Computed values

We ran LDA on NiGe2 (Pnnm) and found that its V/N is 14.6 Å^3/atom.